DFT results

Within DFT (r2SCAN), Li16Ta2ON8 (space group R-3) (remark: without LO-TO splitting) is found to have a highest zone-center phonon frequency of 837 cm-1.
Within DFT (r2SCAN), Ba(BrO3)2 (space group C2/c) (remark: without LO-TO splitting) is found to have a highest zone-center phonon frequency of 828 cm-1.
rhombohedral La₆TeO₁₂ (space group R-3) was studied in DFT (r2SCAN) (remark: without LO-TO splitting), where its highest zone-center phonon frequency equals 657 cm-1.
orthorhombic Cu₂Er₂O₅ (space group Pna2₁) was studied in DFT (r2SCAN) (remark: without LO-TO splitting), where its highest zone-center phonon frequency equals 639 cm-1.
monoclinic LaKSiSe₄ (space group P2₁) was studied in r2SCAN+rVV10 (remark: without LO-TO splitting), where its highest zone-center phonon frequency equals 454 cm-1.
Within DFT (r2SCAN), monoclinic thallous dihydrogen phosphate (TlH₂PO₄) (space group P2₁/c) (remark: has imaginary modes; without LO-TO splitting) is found to have a highest zone-center phonon frequency of 2509 cm-1.
CsMoO2(NO3)3 (space group C2) was studied in DFT (r2SCAN) (remark: without LO-TO splitting), where its highest zone-center phonon frequency equals 1630 cm-1.
Within DFT (r2SCAN), tetragonal Cu₂Ba₂TeSF₂ (space group P4mm) (remark: has imaginary modes; without LO-TO splitting) is found to have a highest zone-center phonon frequency of 279 cm-1.
Within DFT (r2SCAN), monoclinic ordered Sr₀.₅Ca₀.₅N₂ (space group C2) (remark: without LO-TO splitting) is found to have a highest zone-center phonon frequency of 1544 cm-1.
triclinic MnBi₂F₁₂ (space group P1) was studied in r2SCAN+U (remark: without LO-TO splitting), where its highest zone-center phonon frequency equals 691 cm-1.
Within DFT (r2SCAN), monoclinic barium hexahydroxocuprate(II) (Ba₂Cu(OH)₆) (space group P2₁/c) (remark: without LO-TO splitting) is found to have a highest zone-center phonon frequency of 3709 cm-1.
Within DFT (r2SCAN), U4FeGa12 (space group Im-3m) (remark: without LO-TO splitting) is found to have a highest zone-center phonon frequency of 247 cm-1.
Within DFT (r2SCAN), monoclinic Mg₂TeO₅ (space group C2/c) (remark: without LO-TO splitting) is found to have a highest zone-center phonon frequency of 768 cm-1.
monoclinic Bi₂Sr₂O₅ (space group P2₁/m) was studied in DFT (r2SCAN) (remark: without LO-TO splitting), where its highest zone-center phonon frequency equals 652 cm-1.
Within DFT (r2SCAN), monoclinic ordered Ba₀.₅Ca₀.₅HPO₄ (space group P2₁/c) (remark: without LO-TO splitting) is found to have a highest zone-center phonon frequency of 2795 cm-1.
Within DFT (r2SCAN), triclinic ZnAg₂SrF₈ (space group P-1) (remark: without LO-TO splitting) is found to have a highest zone-center phonon frequency of 476 cm-1.
Within DFT (r2SCAN), PbTi₂C MAX phase (remark: without LO-TO splitting) is found to have a highest zone-center phonon frequency of 603 cm-1.
Within DFT (r2SCAN), triclinic Zr₂CuNaF₁₁ (space group P-1) (remark: without LO-TO splitting) is found to have a highest zone-center phonon frequency of 632 cm-1.
Within r2SCAN+U, tetragonal perovskite bismuth cobaltate (remark: without LO-TO splitting) is found to have a highest zone-center phonon frequency of 715 cm-1.
Within DFT (r2SCAN), Nb3AsP6O24 (space group R3) (remark: without LO-TO splitting) is found to have a highest zone-center phonon frequency of 1248 cm-1.
Within r2SCAN+U, tetragonal Fe₈CoZn₃O₁₆ (space group P-4m2) (remark: without LO-TO splitting) is found to have a highest zone-center phonon frequency of 662 cm-1.
Within PBEsol+U, EuB3O6 (space group C2/c) (remark: without LO-TO splitting) is found to have a highest zone-center phonon frequency of 1417 cm-1.
Within r2SCAN+rVV10, rhombohedral Sb₂TeSe₂ (space group R-3m) (remark: without LO-TO splitting) is found to have a highest zone-center phonon frequency of 195 cm-1.
Within r2SCAN+rVV10, Pd2SnO6 (space group C2/m) (remark: without LO-TO splitting) is found to have a highest zone-center phonon frequency of 590 cm-1.
tetragonal gadolinium chromate(V) (GdCrO₄) (space group I4₁22) was studied in r2SCAN+U (remark: without LO-TO splitting), where its highest zone-center phonon frequency equals 884 cm-1.
monoclinic V₃NiO₈ (space group C2) was studied in r2SCAN+U (remark: without LO-TO splitting), where its highest zone-center phonon frequency equals 985 cm-1.
Within PBEsol+U, LaBiRu2O7 (space group Imma) (remark: has imaginary modes; without LO-TO splitting) is found to have a highest zone-center phonon frequency of 670 cm-1.
orthorhombic mercury hydroxyfluoride (Hg(OH)F) (space group P2₁2₁2₁) was studied in DFT (r2SCAN) (remark: without LO-TO splitting), where its highest zone-center phonon frequency equals 2815 cm-1.
tetragonal VFeAsO₆ (space group P4₂nm) was studied in r2SCAN+U (remark: without LO-TO splitting), where its highest zone-center phonon frequency equals 810 cm-1.
Within r2SCAN+rVV10, monoclinic ScSbSe₃ (space group P2₁/m) (remark: without LO-TO splitting) is found to have a highest zone-center phonon frequency of 268 cm-1.
olivine lithium magnesium orthophosphate was studied in DFT (r2SCAN) (remark: without LO-TO splitting), where its highest zone-center phonon frequency equals 1151 cm-1.
Within DFT (r2SCAN), hexagonal Al₂Sc₆Ba₇O₁₉ (space group P6₃/mmc) (remark: has imaginary modes; without LO-TO splitting) is found to have a highest zone-center phonon frequency of 1011 cm-1.